An O atom (of a hydroxyl; neighbours In at 2.12 Å (which has 6 O), In at 2.14 Å (6 O); H at 0.980 Å; 0.98 Å from the defect) at interstitial H (charge +1; as a hydroxyl; nearest metals Ga at 2.5 Å, Ga at 2.5 Å, In at 2.7 Å, In at 2.7 Å and In at 3.0 Å) in melt-quenched amorphous InGaZnO4 (quench rate 3 K/ps) (smeared by 1 eV, energy axis anchored to the peak position measured for ZnO) was studied in r2SCAN with a full core hole (remark: not checked against measurements; a learned potential made the glass), where its peak cross-section of the O K-edge absorption (1st of 2 peaks) equals 1.06 Mb and its peak cross-section of the O K-edge absorption (2nd of 2 peaks) equals 1.12 Mb.
Within HSE06, a pair made of an oxygen-site vacancy and a nitrogen antisite on the oxygen site in orthorhombic Si2N2O (disilicon dinitride oxide) (space group Cmc21, no. 36) (charge 0, spin 1/2, about Cs symmetry, nucleus: N with 2 Si at 1.69 Å, part of the defect and with the most spin) is found to have an isotropic ¹⁴N hyperfine coupling a of 27.3 MHz, an axial ¹⁴N hyperfine coupling b (A∥ = a + 2b) of 37.7 MHz, a quadrupole coupling eQVzz/h of ¹⁴N of 5.33 MHz, a field-gradient asymmetry η of 0.44, a net spin on the atom (in its Voronoi cell) of 0.817 electrons and a net s spin on the atom (in its PAW sphere) of 0.020 electrons.
The reaction O-AlMe2* + O3 → O-AlMe(CH2-OOOH)* (oxidant's insertion; following O-H* + AlMe3 → O-AlMe2* + CH4; the grafted Al is bonded to one O and one OH of the surface) on α-cristobalite SiO2(101) with 4.9 single Si-OH groups per nm² (lateral cell area of 1.63 nm²) was studied in r2SCAN+rVV10, where its zero-point correction to the activation barrier (from the adsorbed state) equals -0.03 eV, its zero-point correction to the transition-state energy (relative to the separated reactants) equals 0.00 eV, its zero-point correction to the adsorption energy before reaction equals 0.03 eV and its zero-point correction to the reaction energy (from the separated reactants to the product) equals 0.16 eV.
the gas-phase dissociation Te(OMe)2 → Te(OMe) + OCH3 was studied in CCSD(T)//ωB97X-D3(BJ) (remark: not checked against measurements), where its bond dissociation energy at 0 K equals 2.45 eV.
The reaction AlCl3(g) → AlCl2* + Cl* (dissociative adsorption) at the two atoms of one dimer (bare Si and bare Si) on Cl-terminated Si(001)-2×1 (except at the reaction site) (lateral cell size 2.36 nm²) was studied in r2SCAN+rVV10, where its length of the new Al-Si bond in the product equals 2.46 Å and its length of the new Cl-Si bond in the product equals 2.06 Å.
A pair made of nitrogen in an interstitial position and a chlorine dopant on a carbon site in 4H-silicon carbide (4H polytype, charge 0, Cs symmetry, local vibrational mode: the only one found about its light atoms) was studied in HSE06 at r2SCAN's lattice, where its harmonic wavenumber equals 1175 cm-1.
The reaction O-H* + Hf(MeCp)2Me(OMe) → O-Hf(MeCp)2(OMe)* + CH4 (Hf(MeCp)2Me(OMe) = methoxo(methyl)bis(methylcyclopentadienyl)hafnium) at a full inhibitor layer of acetylacetone (enol) (bound by Hacac + OH* → C5H7O2* + H2O; 3.3 per nm²), less one molecule per cell, on amorphous HfO2 with 6.7 OH/nm² (lateral cell area 1.19 nm², under 10 Pa of gas) was studied in transition-state theory on r2SCAN+rVV10 (remark: not checked against measurements; an unconfirmed saddle; one patch of a glass that a learned potential made; the separated products may be too high; with estimated vibrations), where its log10 of the net rate per site in s⁻¹, ignoring competing reactions (150 °C) equals -18.4, its log10 of the net rate per site in s⁻¹, ignoring competing reactions (250 °C) equals -15.8 and its log10 of the net rate per site in s⁻¹, ignoring competing reactions (350 °C) equals -14.0.
the reaction cyclo[CH(CH2CH3)CH2CH2CH2CH2CH2]* → cyclo[C(CH2CH3)CH2CH2CH2CH2CH2]* + H* on Mo(321) was studied in harmonic transition-state theory on RPBE//rev-vdW-DF2 (remark: the reactant is unbound in this method, so this means little), where its log10 of the forward rate constant in s⁻¹ (200 °C) equals 4.0, its log10 of the forward rate constant in s⁻¹ (300 °C) equals 5.5 and its log10 of the forward rate constant in s⁻¹ (400 °C) equals 6.6.
C on Al's site next to interstitial O in alpha-Al2O3 (space group R-3c) (charge +2, spin 1/2, about C1 symmetry, nucleus: Al with 6 O at 1.85 to 1.99 Å, 1.86 Å from the atom with the most spin) was studied in r2SCAN on HSE06 geometries, where its quadrupole coupling eQVzz/h of ²⁷Al equals 2.84 MHz and its net spin on the atom (in its Voronoi cell) equals -0.004 electrons.
Within rev-vdW-DF2, the splitting of adsorbed CO into carbon and oxygen adatoms on the (0001) surface of ruthenium precovered with 5.9 CO per square nanometer (lateral cell area: 1.02 nm²) (remark: not checked against measurements) is found to have a reaction energy (each species adsorbed separately) of -0.09 eV.
Within transition-state theory on r2SCAN+rVV10, the reaction SiH3CH3(g) → SiH2CH3* + H* (dissociative adsorption) at the two atoms of one dimer (bare Si and bare Si) on clean Si(001)-2×1, with one Ge atom just under the site (2.36 nm² cell) (remark: this method missed its lab check on barriers) is found to have a log10 of the rate of crossing the barrier in s⁻¹ (from the gas at 1 Torr, per free site, 400 °C) of 3.5, a log10 of the rate of crossing the barrier in s⁻¹ (from the gas at 1 Torr, per free site, 600 °C) of 3.2, a log10 of the rate of crossing the barrier in s⁻¹ (from the gas at 1 Torr, per free site, 800 °C) of 3.0, a log10 of the rate of crossing the barrier in s⁻¹ (from the gas at 1 Torr, per free site, 1000 °C) of 2.9, a log10 of the rate constant of crossing the barrier in s⁻¹ (from the adsorbed state, 400 °C) of 10.0 and a log10 of the rate constant of crossing the barrier in s⁻¹ (from the adsorbed state, 600 °C) of 10.5.
Niobium on a tantalum site at a coherent twin boundary (CTB) on (112) in cubic Ta (tantalum) (space group Im-3m, no. 229) (with an in-plane translation away from the ideal structure) was studied in RPBE on r2SCAN geometries (remark: not checked against measurements), where its segregation energy (on the site nearest the fault plane, negative if bound) equals 0.048 eV and its segregation energy (on the lowest site near the fault, negative if bound) equals -0.036 eV.